Computed values

1. NaO2Cl (C2/c): r2SCAN+D3(BJ) (remark: without LO-TO splitting) maximum zone-center phonon frequency (no LO-TO splitting) 845 cm^-1